Calculated properties

Crystal  Space group  Case  Functional  Remark  Result
gas-phase dissociation TiF4(OMe2)⁺ (in loosely held pieces) → TiF3(OMe2)⁺ + F  -  -  ωB97M-V//ωB97X-D3(BJ)  not checked against measurements  dissociation energy at 0 K 2.23 eV
Al-Al contact between fcc (111) faces with interfacial F at 8 at/nm²  -  written from bottom to top, close-packed rows parallel, upper lead a twin of the lower  PBEsol  the same calculation in r2SCAN missed its lab check; an idealized interface; the parted faces rebuild  work of separation (at the weakest cut) 0.47 J/m²
CH2NH adsorbed on Hf/N-terminated HfN(100)  -  -  optB88-vdW//rev-vdW-DF2  the same calculation in rev-vdW-DF2 missed its lab check on binding energies  harmonic free energy of adsorption at 10 Pa (200 °C) -0.91 eV; harmonic free energy of adsorption at 10 Pa (300 °C) -0.65 eV; harmonic free energy of adsorption at 10 Pa (400 °C) -0.40 eV
m-HfO2  -  N_O, charge +2, spin 1/2, on the O site with 3 Hf at a mean 2.08 Å, about C1 symmetry, nucleus: O with 3 Hf at 2.05 to 2.11 Å, 2.71 Å from the atom with the most spin  r²SCAN on HSE06 geometries  -  quadrupole coupling eQVzz/h of ¹⁷O -0.76 MHz; net spin on the atom (in its Voronoi cell) 0.031 electrons
amorphous MoO3 with 4.1 OH per nm² (a model of molybdenum's native oxide)  -  reaction O-H* + Hf(NEtMe)4 → O-Hf(NEtMe)3* + HNEtMe (Hf(NEtMe)4 = tetrakis(ethylmethylamido)hafnium), 1.46 nm² cell  r²SCAN+rVV10  not checked against measurements; one patch of a glass that a learned potential made  reaction energy (from the separated reactants to the adsorbed products) -2.71 eV; reaction energy (from the separated reactants to the separated products) -1.94 eV; desorption energy of the gaseous product 0.77 eV
wurtzite ZnO  -  Fe_Zn, charge +1, spin 5/2, about C3v symmetry, nucleus: Zn with 4 O at 1.95 to 2.03 Å, 3.26 Å from the atom with the most spin, mean of 9 alike  HSE06  the isotropic part lacks core polarization  principal ⁶⁷Zn hyperfine value (smallest in size) 0.12 MHz; principal ⁶⁷Zn hyperfine value (middle in size) 0.33 MHz; principal ⁶⁷Zn hyperfine value (largest in size) 0.81 MHz
bixbyite In2O3  Ia-3  F on O's site next to interstitial F, charge +1, spin 1/2, about C1 symmetry, nucleus: F with 3 In at 2.12 to 2.28 Å and 1 F at 2.41 Å, part of the defect, 4.31 Å from the atom with the most spin  PBEsol on HSE06 geometries  -  net spin on the atom (in its Voronoi cell) 0.000 electrons
a-In–Ga–Zn–O with cation ratio In:Ga:Zn = 3:1:2  -  O atom (neighbours Ga at 1.90 Å (which has 5 O), Zn at 1.91 Å (5 O), In at 2.08 Å (5 O); 2.57 Å from the defect) at an O vacancy (charge +2; the missing O was bonded to 3 In and 1 Zn; nearest metals In at 2.4 Å, In at 2.5 Å, In at 2.6 Å, Zn at 2.8 Å and In at 3.5 Å), spectrum broadened by 1 eV, photon energies calibrated using the experimental ZnO peak  r²SCAN with a full core hole  such values missed their lab check; a learned potential made the glass  onset of the O K-edge absorption (where the cross-section reaches 0.25 Mb) 531.58 eV; centroid of the O K-edge absorption (over 528 to 548 eV) 538.64 eV; peak energy of the O K-edge absorption (1st of 3 peaks) 533.9 eV; peak energy of the O K-edge absorption (2nd of 3 peaks) 541.8 eV; peak energy of the O K-edge absorption (3rd of 3 peaks) 544.2 eV
otherwise clean Si(001)-2×1  -  reaction Cl* + H* → HCl(g) (recombinative desorption) at the two atoms of one dimer (Ge-Cl and Ge-H), 2.36 nm² cell  transition-state theory on RPBE//r²SCAN+rVV10  r2SCAN+rVV10 missed its lab check on barriers; the products lie above the transition state  log10 of the rate constant of crossing the barrier in s⁻¹ (400 °C) 2.7; log10 of the rate constant of crossing the barrier in s⁻¹ (600 °C) 5.1; log10 of the rate constant of crossing the barrier in s⁻¹ (800 °C) 6.6; log10 of the rate constant of crossing the barrier in s⁻¹ (1000 °C) 7.7
bare Cu(111) versus amorphous SiO2 with 4.1 OH per nm²  -  initial uptake of dichlorobis(cyclopentadienyl)hafnium after the inhibitor butanethiol (100 Pa; a layer with a one-molecule gap in each cell wherever it stays), precursor at 10 Pa  transition-state theory on rev-vdW-DF2//r²SCAN+rVV10 (no better than guessing on published processes)  this method missed its lab check on sticking probabilities; first steps on ideal surfaces, not a film's selectivity; one patch of a glass that a learned potential made; the limits are for a further step that takes 1 s or no time; the reference surface relaxed to a lower form; the slab has a lower form; this approach missed its lab check on selectivity; uptake on Cu(111) is rough; uptake on SiO2 may be too low  lower limit of log10 of the uptake rate on Cu(111) over that on SiO2 (150 °C) -27.5; lower limit of log10 of the uptake rate on Cu(111) over that on SiO2 (250 °C) -24.2; upper limit of log10 of the uptake rate on Cu(111) over that on SiO2 (150 °C) -24.9; upper limit of log10 of the uptake rate on Cu(111) over that on SiO2 (250 °C) -19.8
3C-SiC  F-43m  Fe on C's site, neutral, Fe relaxed off the site, like an interstitial beside a vacancy  PBEsol (partly with r²SCAN force constants) + T-matrix and Boltzmann transport  the same calculation in r2SCAN missed its lab check; may not be converged in the phonon mesh; rough, as it's largely extrapolated to long waves; from a small supercell, whose images affect the defect strongly; rough, as a distortion around the defect is nearly unstable  lattice thermal conductivity at 300 K (1e21 defects/cm³) 43.0 W/(m K)
(338)/[1-10] STGB in C11b MoSi2  -  -  LAK + Landauer transport  the same calculation in r2SCAN missed its lab check on pure metals' clean boundaries; sensitive to the cell, as the crystal has few channels  specific resistance 5.52 fΩ m²; mean electron reflection probability 39.6 %; Landauer conductance per area 0.07167 ×10¹⁵ S/m²